{"formula": "AlN", "case": "Pd_Al, ground-state configuration in each charge state", "xc": "HSE06", "remark": "not checked against measurements", "formation energy change ΔE_form of the defect in charge state 0 for a -1.5% hydrostatic change in cell volume [meV]": 140, "formation energy change ΔE_form of the defect in charge state 0 for a +1.5% hydrostatic change in cell volume [meV]": -136, "formation enthalpy change of the defect in charge state 0 with -2% equibiaxial strain in the (001) plane [meV]": 230, "formation enthalpy change of the defect in charge state 0 with +2% equibiaxial strain in the (001) plane [meV]": -251, "formation enthalpy change of the defect in charge state 0 with uniaxial loading along [100] to -1% strain, preferred orientation [meV]": 41, "formation enthalpy change of the defect in charge state 0 with uniaxial loading along [100] to +1% strain, preferred orientation [meV]": -45}
{"formula": "polar orthorhombic HfO₂", "sg": "Pca2₁, No. 29", "case": "(C_O–C_O) defect complex, ground-state configuration in each charge state", "xc": "HSE06", "remark": "the supercell may bias an open shell's anisotropy; not checked against measurements", "shift of the defect formation energy on -1.5% hydrostatic volume change, q = +1, Fermi level pinned at the valence band maximum [meV]": 153, "shift of the defect formation energy on +1.5% hydrostatic volume change, q = +1, Fermi level pinned at the valence band maximum [meV]": -159, "ΔE_form (-2% biaxial strain, (001) plane, q = +1, EF at VBM) [meV]": 670, "ΔE_form (+2% biaxial strain, (001) plane, q = +1, EF at VBM) [meV]": -682, "change in defect formation energy at -1% strain under uniaxial stress along [100], charge state +1, Fermi level at the VBM [meV]": 132, "change in defect formation energy at +1% strain under uniaxial stress along [100], charge state +1, Fermi level at the VBM [meV]": -138}
{"formula": "4H-CSi", "sg": "P6₃mc, No. 186", "case": "Al_Si, ground-state configuration in each charge state", "xc": "HSE06", "remark": "not checked against measurements", "formation energy change ΔE_form of the defect in charge state 0 for a -1.5% hydrostatic change in cell volume [meV]": 79, "formation energy change ΔE_form of the defect in charge state 0 for a +1.5% hydrostatic change in cell volume [meV]": -78, "formation enthalpy change of the defect in charge state 0 with -2% equibiaxial strain in the (001) plane [meV]": 108, "formation enthalpy change of the defect in charge state 0 with uniaxial loading along [100] to -1% strain, preferred orientation [meV]": -31, "formation enthalpy change of the defect in charge state 0 with uniaxial loading along [100] to +1% strain, preferred orientation [meV]": -73}